| crystal | space group | functional | remark | bulk modulus [GPa] |
|---|---|---|---|---|
| V$_{2}$In$_{3}$ | C2/m, #12 | SevenNet-l3i5 (machine-learned potential) | doubtful: it relaxed to a cell whose proportions differ from the given one's by over 8% | 78 |